When an H atom (of a hydroxyl; nearest O at 1.022 and 1.49 Å; its O has Ga at 1.99 Å (which has 5 O), Ga at 2.01 Å (6 O), In at 2.31 Å (6 O)) at interstitial H (charge +1; as a hydroxyl; nearest metals Ga at 2.4 Å, Ga at 2.4 Å, Ga at 2.4 Å, In at 2.8 Å and In at 2.9 Å) in amorphous In-Ga mixed oxide with a molar In-to-Ga ratio of 2:1 is calculated with r2SCAN (remark: such values missed their lab check, which had only other elements; a learned potential made the glass), the quadrupole coupling C_Q of ²H is 0.142 MHz and the field-gradient asymmetry η is 0.11.
We ran rev-vdW-DF2//r²SCAN+rVV10 on the reaction Ge-O-H* + SiCl4 → Ge-O-SiCl3* + HCl (next cycle's ligand exchange; following O-H* + GeCl4 → O-GeCl3* + HCl and then O-GeCl3* + H2O → O-GeCl2(OH)* + HCl and then O-GeCl2(OH)* + H2O → O-GeCl(OH)2* + HCl and then O-GeCl(OH)2* + H2O → O-Ge(OH)3* + HCl; the grafted Ge is bonded to one O of the surface) on α-cristobalite SiO$_2$(101) with a single-silanol surface concentration of 4.9 × 10¹⁴ cm⁻² (periodic cell with a 1.63 nm² cross section) (remark: not checked against measurements) and found that its adsorption energy before reaction (negative if bound) is -0.42 eV, its reaction energy (from the separated reactants to the separated products) is -0.36 eV, its reaction energy (from the separated reactants to the separated products, at the best site found) is -0.48 eV, its reaction energy (from the separated reactants to the adsorbed products, before desorption) is -0.65 eV and its desorption energy of the gaseous product is 0.28 eV.
When the gas-phase dissociative electron attachment e⁻ + BMe2(Me-amd) → BMe(Me-amd)⁻ + CH3 (Me-amd: N,N'-dimethylacetamidinato) is calculated with PBE0-D3(BJ)//ωB97X-D3(BJ) (remark: not checked against measurements), the thermochemical threshold energy at 0 K is 3.36 eV.
We ran PBEsol on a selenium dopant on a nitrogen site (SeN) in beta-silicon nitride (P6$_3$/m, #176) (-1 charged defect at the 2c N site on the threefold rotation axis) (remark: its small supercell probably lowers the symmetry) and found that its distance from Se to Si (the nearest Si) is 2.16 Å, its stretching force constant between Se and Si (the nearest Si) is 15.5 eV/Å², its distance from Se to Si (the 2nd nearest Si) is 2.17 Å, its stretching force constant between Se and Si (the 2nd nearest Si) is 14.5 eV/Å², its distance from Se to Si (the 3rd nearest Si) is 3.07 Å and its stretching force constant between Se and Si (the 3rd nearest Si) is 1.5 eV/Å².
We ran DD-PBE0 on HSE06 geometries on a gallium dopant on a magnesium site paired with a gallium dopant on a magnesium site (GaMg–GaMg) in magnesium oxide (charge -1, spin 1/2, about C2h symmetry, nucleus: Mg with 6 O at 2.01 to 2.12 Å, 4.24 Å from the atom with the most spin, mean of 4 alike) (remark: this charge is never the stable one) and found that its quadrupole coupling eQVzz/h of ²⁵Mg is -4.47 MHz and its net spin on the atom (in its Voronoi cell) is 0.004 electrons.
When Si$_3$H$_8$* dissociation into SiH$_3$SiHSiH$_3$* + H* on ScSi(010) (Sc/Si termination, c < a < b setting) is calculated with harmonic transition-state theory on r²SCAN+rVV10//rev-vdW-DF2 (remark: the same calculation in rev-vdW-DF2 missed its lab check on barriers; it probably has a faster way to split), the log10 of the forward rate constant in s⁻¹ (200 °C) is 9.0, the log10 of the forward rate constant in s⁻¹ (300 °C) is 10.1, the log10 of the forward rate constant in s⁻¹ (400 °C) is 10.9, the log10 of the backward rate constant in s⁻¹ (300 °C, per site at unit coverages) is 7.8 and the log10 of the reaction probability per collision from the gas (300 °C) is 0.0.
When a magnesium interstitial ($\mathrm{Mg_{i}}$) in baddeleyite-type hafnium oxide (BTE-RTA, T = 300 K, q = +2, n$_{def}$ = 1e20 cm⁻³, carrier-phonon scattering not included) is calculated with r²SCAN + T-matrix and Boltzmann transport (remark: this method missed its lab check on dopants that give free carriers; the defect's scattering is probably a little low; the host's anharmonic force constants fit less well than usual), the phonon frequency (below which 50% of the heat is carried) is 2.1 THz and the phonon mean free path (below which 50% of the heat is carried) is 41 nm.
We ran DD-RSH-CAM on a silicon interstitial ($\mathrm{Si_{i}}$) in MgZn$_7$Se$_8$ (F$\bar{4}$3m, #216) (chemically ordered alloy) (remark: a lower state may be missing; this method missed its lab check) and found that its transition level above valence band (+2/0) is 1.99 eV and its transition level below conduction band (+2/0) is 1.21 eV.
We ran PBEsol on Ga at the Mo(110)/α-quartz SiO$_2$(0001) coincidence interface with O-terminated SiO$_2$ (solute coverage 1 atom per 1.19 nm², 17:6 coincidence cell, 4.7° rotation, SiO$_2$ strained -0.9% and -4.3%) (remark: not checked against measurements; an idealized interface, with no sites tried inside the SiO2; the partner has distorted) and found that its segregation energy from a substitutional site in bulk Mo (negative if bound) (most stable site) is -0.84 eV.
When a short-circuited MoN(0001)/ZnO(0001)/MoN(0001) capacitor with a wurtzite film and Mo-terminated electrodes (8 cation planes thick, NiAs-type MoN strained to fit the film, single domain, at the interface that the polarization points toward) is calculated with r²SCAN+rVV10 (remark: not checked against measurements; an interface reacted; the film reconstructed here), the areal density of contacts from the film's O to the electrode's Mo is 11.1 per nm², the shortest length of contacts from the film's O to the electrode's Mo is 2.15 Å, the mean length of contacts from the film's O to the electrode's Mo is 2.15 Å, the areal density of contacts from the film's Zn to the electrode's Mo is 33.3 per nm², the shortest length of contacts from the film's Zn to the electrode's Mo is 2.75 Å and the mean length of contacts from the film's Zn to the electrode's Mo is 2.78 Å.
We ran LAK on r²SCAN geometries on an O atom (bonded to 1 In, 1 Ga and 1 Zn; 3.18 Å from the defect) at an O vacancy (charge 0; the missing O was bonded to 1 In, 1 Ga and 1 Zn; nearest metals Ga at 1.7 Å, Zn at 1.9 Å, In at 2.4 Å, Zn at 3.0 Å and Zn at 3.5 Å) in amorphous 4:2:3 indium-gallium-zinc oxide (remark: such values missed their lab check; a learned potential made the glass) and found that its quadrupole coupling C_Q of ¹⁷O is 4.52 MHz.
We ran RPBE on rescaled rev-vdW-DF2 geometries on substitutional Nb at the Ti site 0.6 Å below the Si/Ti-terminated C54-TiSi$_2$(131) surface (lattice constants ordered a < b < c) (remark: the same calculation in rev-vdW-DF2 missed its lab check on pure metals) and found that its substitution energy (Nb taken from solid Nb, Ti returned to solid Ti) is 0.02 eV and its segregation energy (from the like site 4.6 Å deep, negative if this site is favored) is 0.09 eV.